Relaxed structures from a DFT study of NF3 adsorbed on fluorinated anatase TiO2(101), with 5.2 terminal F and 5.2 bridging F per nm²

They can include metastable forms and reference structures, such as a clean host or a free molecule. Learned potentials proposed many of the starting structures, and made any amorphous part.

A slab (F27NO84Ti48), relaxed in r2SCAN+rVV10 with the first 42 atoms held:
160
Lattice="11.3252 0 0 0 10.2475 0 0 0 32" pbc="T T F"
F 3.767 3.546 5.002
F 7.538 3.544 5.002
F 11.314 3.545 5
F 1.879 8.669 5.002
F 5.65 8.667 5.001
F 9.429 8.669 5.001
F 3.764 1.224 6.089
F 7.542 1.224 6.09
F 11.317 1.224 6.089
F 1.877 6.347 6.089
F 5.652 6.347 6.089
F 9.429 6.348 6.089
Ti 3.766 3.128 6.697
Ti 7.542 3.128 6.697
Ti 11.317 3.127 6.695
Ti 1.878 8.25 6.697
Ti 5.652 8.25 6.696
Ti 9.428 8.251 6.696
O 1.878 3.411 6.979
O 5.653 3.412 6.982
O 9.428 3.411 6.98
O 3.765 8.535 6.982
O 7.541 8.535 6.98
O 11.316 8.536 6.98
O 3.765 4.921 7.495
O 7.541 4.921 7.494
O 11.316 4.92 7.494
O 1.878 10.044 7.495
O 5.653 10.044 7.493
O 9.428 10.045 7.494
Ti 3.766 0.142 7.724
Ti 7.541 0.141 7.724
Ti 11.317 0.142 7.724
Ti 1.879 5.265 7.725
Ti 5.654 5.265 7.725
Ti 9.43 5.266 7.725
O 3.767 1.957 8.402
O 7.542 1.957 8.403
O 11.316 1.958 8.403
O 1.879 7.081 8.402
O 5.655 7.081 8.403
O 9.43 7.081 8.403
O 1.878 4.925 9.567
O 5.653 4.925 9.568
O 9.429 4.925 9.567
O 3.766 10.049 9.568
O 7.54 10.048 9.567
O 11.316 10.049 9.567
Ti 3.766 1.676 10.265
Ti 7.541 1.676 10.264
Ti 11.316 1.676 10.264
Ti 1.879 6.8 10.265
Ti 5.654 6.8 10.265
Ti 9.429 6.8 10.265
O 1.879 2.019 10.468
O 5.654 2.019 10.468
O 9.429 2.019 10.469
O 3.766 7.143 10.467
O 7.541 7.143 10.468
O 11.317 7.143 10.468
O 3.766 3.508 11.024
O 7.541 3.509 11.024
O 11.316 3.509 11.024
O 1.879 8.633 11.025
O 5.654 8.632 11.026
O 9.429 8.633 11.025
Ti 1.879 3.854 11.221
Ti 5.654 3.854 11.221
Ti 9.429 3.854 11.221
Ti 3.766 8.979 11.222
Ti 7.541 8.979 11.222
Ti 11.316 8.979 11.222
O 3.766 0.588 11.907
O 7.541 0.588 11.907
O 11.317 0.589 11.907
O 1.879 5.713 11.906
O 5.653 5.712 11.907
O 9.429 5.712 11.906
O 1.878 3.555 13.094
O 5.654 3.555 13.094
O 9.428 3.555 13.094
O 3.766 8.679 13.096
O 7.541 8.678 13.095
O 11.316 8.679 13.095
Ti 3.766 0.285 13.775
Ti 7.541 0.285 13.775
Ti 11.316 0.286 13.775
Ti 1.879 5.41 13.774
Ti 5.654 5.41 13.774
Ti 9.429 5.41 13.775
O 1.879 0.633 13.977
O 5.654 0.633 13.977
O 9.429 0.634 13.977
O 3.766 5.758 13.977
O 7.541 5.758 13.976
O 11.317 5.758 13.976
O 3.766 2.122 14.534
O 7.541 2.121 14.538
O 11.317 2.121 14.538
O 1.879 7.245 14.539
O 5.654 7.245 14.539
O 9.429 7.245 14.538
Ti 1.879 2.458 14.748
Ti 5.653 2.458 14.747
Ti 9.429 2.459 14.748
Ti 3.766 7.583 14.75
Ti 11.317 7.582 14.75
Ti 7.541 7.582 14.75
O 1.88 4.346 15.429
O 5.653 4.346 15.429
O 9.429 4.347 15.428
O 3.766 9.47 15.433
O 7.541 9.47 15.431
O 11.317 9.47 15.43
O 1.883 2.189 16.608
O 5.649 2.189 16.608
O 9.429 2.192 16.608
O 3.766 7.313 16.611
O 7.541 7.313 16.61
O 11.316 7.313 16.61
Ti 1.878 4.034 17.26
Ti 5.654 4.034 17.26
Ti 9.429 4.034 17.26
Ti 3.766 9.154 17.264
Ti 7.541 9.157 17.262
Ti 11.316 9.156 17.262
O 3.766 4.36 17.518
O 7.542 4.368 17.507
O 11.315 4.368 17.507
O 1.879 9.488 17.515
O 5.653 9.489 17.515
O 9.429 9.486 17.514
O 3.766 0.753 18.04
O 7.542 0.754 18.025
O 11.316 0.754 18.026
O 1.88 5.877 18.03
O 5.652 5.877 18.03
O 9.429 5.878 18.035
Ti 1.878 1.035 18.326
Ti 5.653 1.035 18.326
Ti 9.428 1.034 18.325
Ti 3.766 6.154 18.331
Ti 7.541 6.157 18.328
Ti 11.316 6.157 18.328
F 1.857 2.939 18.903
F 5.674 2.939 18.903
F 9.429 2.939 18.906
F 3.766 8.056 18.911
F 7.54 8.06 18.909
F 11.317 8.06 18.909
F 1.864 0.616 20.022
F 5.67 0.617 20.022
F 9.429 0.612 20.018
F 3.766 5.723 20.022
F 7.536 5.73 20.02
F 11.322 5.73 20.02
N 3.77 2.584 21.242
F 2.7 3.344 21.671
F 4.843 3.338 21.673
F 3.767 1.551 22.152

A slab (F27NO84Ti48), relaxed in r2SCAN+rVV10 with the first 42 atoms held:
160
Lattice="11.3252 0 0 0 10.2475 0 0 0 32" pbc="T T F"
F 3.767 3.546 5.002
F 7.538 3.544 5.002
F 11.314 3.545 5
F 1.879 8.669 5.002
F 5.65 8.667 5.001
F 9.429 8.669 5.001
F 3.764 1.224 6.089
F 7.542 1.224 6.09
F 11.317 1.224 6.089
F 1.877 6.347 6.089
F 5.652 6.347 6.089
F 9.429 6.348 6.089
Ti 3.766 3.128 6.697
Ti 7.542 3.128 6.697
Ti 11.317 3.127 6.695
Ti 1.878 8.25 6.697
Ti 5.652 8.25 6.696
Ti 9.428 8.251 6.696
O 1.878 3.411 6.979
O 5.653 3.412 6.982
O 9.428 3.411 6.98
O 3.765 8.535 6.982
O 7.541 8.535 6.98
O 11.316 8.536 6.98
O 3.765 4.921 7.495
O 7.541 4.921 7.494
O 11.316 4.92 7.494
O 1.878 10.044 7.495
O 5.653 10.044 7.493
O 9.428 10.045 7.494
Ti 3.766 0.142 7.724
Ti 7.541 0.141 7.724
Ti 11.317 0.142 7.724
Ti 1.879 5.265 7.725
Ti 5.654 5.265 7.725
Ti 9.43 5.266 7.725
O 3.767 1.957 8.402
O 7.542 1.957 8.403
O 11.316 1.958 8.403
O 1.879 7.081 8.402
O 5.655 7.081 8.403
O 9.43 7.081 8.403
O 1.878 4.925 9.567
O 5.654 4.925 9.567
O 9.429 4.925 9.568
O 3.766 10.049 9.567
O 7.54 10.048 9.567
O 11.316 10.049 9.567
Ti 3.766 1.676 10.265
Ti 7.542 1.676 10.264
Ti 11.316 1.676 10.264
Ti 1.879 6.8 10.265
Ti 5.654 6.8 10.265
Ti 9.429 6.8 10.265
O 1.879 2.019 10.468
O 5.654 2.019 10.468
O 9.429 2.019 10.469
O 3.766 7.143 10.467
O 7.542 7.143 10.468
O 11.316 7.143 10.468
O 3.766 3.509 11.023
O 7.542 3.509 11.024
O 11.316 3.509 11.024
O 1.879 8.633 11.025
O 5.654 8.632 11.025
O 9.429 8.633 11.025
Ti 1.879 3.854 11.22
Ti 5.654 3.854 11.22
Ti 9.429 3.855 11.222
Ti 3.766 8.979 11.221
Ti 7.541 8.979 11.221
Ti 11.316 8.979 11.221
O 3.766 0.589 11.907
O 7.542 0.588 11.907
O 11.317 0.588 11.907
O 1.879 5.712 11.906
O 5.654 5.713 11.906
O 9.428 5.713 11.907
O 1.879 3.555 13.094
O 5.653 3.555 13.093
O 9.43 3.555 13.095
O 3.766 8.679 13.095
O 7.542 8.678 13.095
O 11.316 8.678 13.095
Ti 3.766 0.286 13.775
Ti 7.542 0.285 13.774
Ti 11.316 0.286 13.775
Ti 1.879 5.41 13.774
Ti 5.654 5.41 13.773
Ti 9.428 5.41 13.775
O 1.879 0.634 13.977
O 5.654 0.633 13.976
O 9.429 0.632 13.978
O 3.766 5.758 13.977
O 7.541 5.759 13.976
O 11.316 5.758 13.976
O 3.767 2.122 14.537
O 7.542 2.122 14.532
O 11.316 2.121 14.538
O 1.879 7.245 14.538
O 5.654 7.245 14.539
O 9.429 7.245 14.54
Ti 1.879 2.459 14.746
Ti 5.655 2.458 14.746
Ti 9.428 2.458 14.748
Ti 3.766 7.583 14.749
Ti 7.541 7.583 14.75
Ti 11.316 7.583 14.748
O 1.876 4.347 15.427
O 5.657 4.346 15.427
O 9.426 4.346 15.43
O 3.767 9.469 15.43
O 7.54 9.47 15.431
O 11.317 9.47 15.43
O 1.879 2.192 16.608
O 5.661 2.188 16.605
O 9.424 2.189 16.608
O 3.766 7.313 16.61
O 7.541 7.314 16.611
O 11.317 7.313 16.61
Ti 1.878 4.034 17.259
Ti 5.653 4.034 17.258
Ti 9.428 4.032 17.261
Ti 3.766 9.155 17.262
Ti 7.542 9.156 17.262
Ti 11.317 9.156 17.261
O 3.764 4.371 17.501
O 7.541 4.357 17.525
O 11.316 4.367 17.508
O 1.879 9.486 17.514
O 5.654 9.488 17.516
O 9.429 9.488 17.512
O 3.766 0.753 18.026
O 7.542 0.755 18.037
O 11.318 0.754 18.028
O 1.878 5.878 18.037
O 5.655 5.877 18.03
O 9.427 5.877 18.03
Ti 1.879 1.035 18.324
Ti 5.654 1.035 18.324
Ti 9.43 1.032 18.329
Ti 3.766 6.156 18.327
Ti 7.541 6.156 18.331
Ti 11.315 6.157 18.327
F 1.881 2.939 18.906
F 5.613 2.938 18.894
F 9.452 2.934 18.906
F 3.767 8.058 18.91
F 7.542 8.062 18.909
F 11.314 8.06 18.909
F 1.881 0.614 20.018
F 5.649 0.628 20.023
F 9.438 0.602 20.02
F 3.776 5.724 20.019
F 7.543 5.747 20.027
F 11.311 5.732 20.02
F 7.59 2.868 20.938
F 5.75 3.785 21.566
N 6.755 2.969 22.047
F 7.464 3.838 22.844
